Simulation summary

| Crystal | Space group | System | Theory | Work function Φ [eV] |
|---|---|---|---|---|
| calcium palladium phosphide (CaPd4P2) | #136 | (001) facet, 7.4 Å thin film | rev-vdW-DF2 | 4.45 |